DFT-LDA run on Cs2S4Sn2Sr (C2/m, no. 12) (remark: doubtful: it includes the strain energy of another functional's geometry) finished: heat of formation = -1.21 eV per atom